DFT results

* neodymium hafnium oxide (Fd-3m): r2SCAN E_form -3.83 eV/atom
* Sr3Nb4O8Te (P2_1/m): r²SCAN, harmonic r2SCAN wavenumber of the lowest Γ-point optical phonon (negative when imaginary) 31 1/cm, r2SCAN maximum zone-center phonon frequency without the nonanalytic correction 693 1/cm, ω_min at cell-doubling q-points (r2SCAN, negative if imaginary) 13 1/cm, r²SCAN minimum phonon frequency (negative if imaginary, otherwise set to 0) 0 1/cm, max. phonon freq. (r2SCAN) 694 1/cm, mean vibrational frequency from the r²SCAN functional 328 1/cm